First-principles data

Q: What does GGA-PBEsol give for FrLiHgS2 [I-4m2] (+2.25% shear strain between [110] and [001])?
A: The frequency of the lowest Γ-point optical mode (negative values denote imaginary frequencies) is 39.86 1/cm.

Task: estimate the GGA-PBEsol result for IrCuZnAl [I-4m2] (on the lattice of IrCuZnGa).
Answer: frequency of the lowest Γ-point optical mode (negative values denote imaginary frequencies) 103.0 1/cm

Task: estimate the r²SCAN result for InNbO4 [P2/c] (+4.5% shear strain between [100] and [010]).
Answer: frequency of the lowest Γ-point optical mode (negative values denote imaginary frequencies) 115.0 1/cm

Task: estimate the PET-OMAD-S+D3(BJ) (machine-learned potential) result for Pb2CdI6 [P-31m] (-1.5% biaxial strain in the (0001) plane).
Answer: frequency of the lowest Γ-point optical mode (negative values denote imaginary frequencies) 13.57 1/cm

Q: What does PET-OMat-S (machine-learned potential) give for TaRh [Pnma]?
A: The frequency of the lowest Γ-point optical mode (negative values denote imaginary frequencies) is 91.14 1/cm.

Task: estimate the SOGGA11 result for V2CSn MAX phase.
Answer: frequency of the lowest Γ-point optical mode (negative values denote imaginary frequencies) 65.59 1/cm

Q: What does r²SCAN give for NbCoPtSi2 [I-4m2]?
A: The frequency of the lowest Γ-point optical mode (negative values denote imaginary frequencies) is 94.18 1/cm.

Q: What does HISS give for Ti2AgAl3 [Cmmm]?
A: The frequency of the lowest Γ-point optical mode (negative values denote imaginary frequencies) is 121.8 1/cm.

Q: What does SevenNet-0 (machine-learned potential) give for WTaSi2C4 [P3m1]?
A: The frequency of the lowest Γ-point optical mode (negative values denote imaginary frequencies) is 28.25 1/cm.

Task: estimate the GGA-PBEsol result for In3Al2SbSe6 [C2/m].
Answer: frequency of the lowest Γ-point optical mode (negative values denote imaginary frequencies) 27.10 1/cm

Q: What does GGA-PBEsol give for MgTa2O6 [P42/mnm] (+0.8% uniaxial strain along [110])?
A: The frequency of the lowest Γ-point optical mode (negative values denote imaginary frequencies) is 20.33 1/cm.

Q: What does GGA-PBEsol give for Si2N2O [Cmc21] (+1.6% biaxial strain in the (100) plane)?
A: The frequency of the lowest Γ-point optical mode (negative values denote imaginary frequencies) is 157.5 1/cm, the average κL at 300 K is 72.37 W/m·K and the directionally averaged lattice thermal conductivity at 300 K without isotope scattering is 73.47 W/m·K.